| Formula | Space group | Case | Theory | Remark | Result |
|---|---|---|---|---|---|
| hexagonal Mg$_{2}$MnNi$_{3}$ | P6$_{3}$/mmc | (10$\bar{1}$0) slab, film thickness 8.4 Å | HISS | doubtful: it includes the strain energy of another functional's geometry | surface energy per unit area 1.13 J/m² |
| trigonal GaAl$_{2}$N$_{2}$As | P3m1 | neutral nitrogen vacancy (VN) (site 1 of 4), 48-atom supercell | HISS | - | average DOS within approximately ±0.4 eV of the Fermi level 0.090 states/eV per atom |